{"compound": "gaseous Ni(OMe)", "system": "name: methoxonickel", "method": "ωB97M-V without VV10//ωB97X-D3(BJ)", "remark": "not checked against measurements", "isotropic static electronic polarizability [Å^3]": 7.96}